First-principles data

Calculations on Ge(100) slab with HCl uptake of 6.3 molecules per square nanometre, built from the bare p(2×2) surface with buckled dimers (surface unit cell of 1.28 nm²) with r2SCAN+rVV10 (remark: a rebuilt layer, which a real surface needn't reach; from a provisional projection) yield an average H–Ge ICOHP of added H bonded to 1 Ge of -6.14 eV and a ⟨ICOBI⟩(H–Ge), added H, CN_Ge = 1 of 0.91.